DFT results

At the DFT (PBE) level, MoO₆W (space group Pmm2, no. 25) (3/3 SL) shows an average nearest-neighbor distance around Mo (CN = 5) of 1.866 Å.